Simulation summary

harmonic transition-state theory on r2SCAN+rVV10//rev-vdW-DF2 run on the reaction CHCHCHCHCCHC* → CHCCHCHCCHC* + H* on Ru(10-11) (remark: the same calculation in rev-vdW-DF2 missed its lab check on barriers; close to its periodic image, so may depend on the cell's size) finished: log₁₀ of the forward rate constant kf (s⁻¹) at 200 °C = 11.0, log₁₀ of the forward rate constant kf (s⁻¹) at 300 °C = 11.4, log₁₀ of the forward rate constant kf (s⁻¹) at 400 °C = 11.6, log10 of the backward rate constant in site⁻¹ s⁻¹ at 300 °C and unit coverages = 5.4
harmonic transition-state theory on RPBE//rev-vdW-DF2 run on HCO(a) → CH(a) + O(a) on the Rh(111) surface with a preadsorbed carbon density of 4.0 atoms/nm², 1.01 nm² surface supercell (remark: the layer rearranges into a higher form than its reference, and a lower one may exist) finished: log₁₀ of the forward rate constant kf (s⁻¹) at 200 °C = -3.7, log₁₀ of the forward rate constant kf (s⁻¹) at 300 °C = -0.8, log₁₀ of the forward rate constant kf (s⁻¹) at 400 °C = 1.2, log10 of the backward rate constant in site⁻¹ s⁻¹ at 300 °C and unit coverages = -0.1
harmonic transition-state theory on rev-vdW-DF2 run on NiSi(111) surface step SiCH3(a) → CH3(a) + Si(a) (Ni/Si-terminated face) (remark: this method missed its lab check on barriers) finished: log₁₀ of the forward rate constant kf (s⁻¹) at 200 °C = 0.0, log₁₀ of the forward rate constant kf (s⁻¹) at 300 °C = 2.1, log₁₀ of the forward rate constant kf (s⁻¹) at 400 °C = 3.6, log10 of the backward rate constant in site⁻¹ s⁻¹ at 300 °C and unit coverages = -0.3
harmonic transition-state theory on rev-vdW-DF2 run on reaction Mo((CH3)3CN)2(NH)* → Mo((CH3)3CN)(NH)* + (CH3)3CN* on Mo/N-terminated β-Mo2N(001) (remark: this method missed its lab check on barriers; the program warned about an electronic state) finished: log₁₀ of the forward rate constant kf (s⁻¹) at 200 °C = 1.1, log₁₀ of the forward rate constant kf (s⁻¹) at 300 °C = 3.1, log₁₀ of the forward rate constant kf (s⁻¹) at 400 °C = 4.5, log10 of the backward rate constant in site⁻¹ s⁻¹ at 300 °C and unit coverages = 1.5
harmonic transition-state theory on rev-vdW-DF2 run on surface reaction AlCl2_ads → AlCl_ads + Cl_ads on single-crystal Mo(111) (remark: this method missed its lab check on barriers) finished: log₁₀ of the forward rate constant kf (s⁻¹) at 200 °C = 10.9, log₁₀ of the forward rate constant kf (s⁻¹) at 300 °C = 11.2, log₁₀ of the forward rate constant kf (s⁻¹) at 400 °C = 11.4, log10 of the backward rate constant in site⁻¹ s⁻¹ at 300 °C and unit coverages = 8.4
harmonic transition-state theory on RPBE//rev-vdW-DF2 run on HCl(ads) + O(ads) → OH(ads) + Cl(ads) on Al/Ni-terminated NiAl(110) (remark: a lower minimum lies just before the saddle) finished: base-10 logarithm of the per-site forward rate constant in s⁻¹ at 200 °C and unit coverages = 10.4, base-10 logarithm of the per-site forward rate constant in s⁻¹ at 300 °C and unit coverages = 10.5, base-10 logarithm of the per-site forward rate constant in s⁻¹ at 400 °C and unit coverages = 10.6
harmonic transition-state theory on r2SCAN+rVV10//rev-vdW-DF2 run on reaction Zn(N(CH3)2)(C2H5)* → Zn(N(CH3)2)* + C2H5* on W(110) (remark: the same calculation in rev-vdW-DF2 missed its lab check on barriers) finished: log₁₀ of the forward rate constant kf (s⁻¹) at 200 °C = 8.3, log₁₀ of the forward rate constant kf (s⁻¹) at 300 °C = 8.8, log₁₀ of the forward rate constant kf (s⁻¹) at 400 °C = 9.2, log10 of the backward rate constant in site⁻¹ s⁻¹ at 300 °C and unit coverages = 2.4, log10 of the probability of reaction per surface impingement from the gas at 300 °C = 0.0
harmonic transition-state theory on r2SCAN+rVV10//rev-vdW-DF2 run on the reaction Ir(EtCp)(cod)* + O* → Ir(cyclo[CCH2CH2CHCHCH2CH2CH])(EtCp)* + OH* on Ir(111), cod: 1,5-cyclooctadiene (remark: the same calculation in rev-vdW-DF2 missed its lab check on barriers; a lower path, on which other bonds change too, may exist) finished: base-10 logarithm of the per-site forward rate constant in s⁻¹ at 200 °C and unit coverages = 4.5, base-10 logarithm of the per-site forward rate constant in s⁻¹ at 300 °C and unit coverages = 6.0, base-10 logarithm of the per-site forward rate constant in s⁻¹ at 400 °C and unit coverages = 7.0, log10 of the backward rate constant in site⁻¹ s⁻¹ at 300 °C and unit coverages = -16.8